Simulation summary

Q: What does GW (G0W0@r2SCAN) give for HgCdAgBSe₄ (space group I4̄) (uniaxial strain ∥ [100]: +3%, transverse dimensions constant)?
A: The computed bandgap is 0.64 eV.

Q: What does HSE06 give for cesium hexafluoroscandate (Cs₃ScF₆) (space group Fm3̄m)?
A: The computed bandgap is 8.25 eV.

Q: What does mBEEF give for GaMg₂ (space group P6̄2m)?
A: The computed bandgap is 0.00 eV.

Q: What does PBEsol give for Au₂Mg₂Eu (space group I4/mmm)?
A: The computed bandgap is 0.00 eV.

Task: estimate the LDA result for Sn₃TiS₆Se₂ (space group C2) (at 1.5 GPa) (remark: doubtful: the gap is so narrow that the bands may be crossed or inverted).
Answer: computed bandgap 0.05 eV

Q: What does HSE06 give for Ru4PtNi (space group Pm)?
A: The computed bandgap is 0.00 eV.

Q: What does PBEsol give for Al₆NiIrCu₄ (space group P4mm)?
A: The computed bandgap is 0.00 eV.

Q: What does rSCAN give for Ni₂Fe₃ (space group P3̄m1) (in the unit cell of Al₃Ni₂)?
A: The computed bandgap is 0.00 eV.